How well do first-principles methods describe InTe (Pm-3m)?

Bulk modulus: calculated: r2SCAN+rVV10 46 GPa; DFT (PBEsol) 46.27 GPa; DFT (PBE) 37.83 GPa; PBE+D3(BJ) 43.89 GPa; DFT-LDA 49.07 GPa; PET-OMat-S (machine-learned potential) 34.7 GPa; r2SCAN meta-GGA 41.87 GPa; PBE+D3 37 GPa | expt.: 90.2 GPa (8-coordinate, high-pressure phase)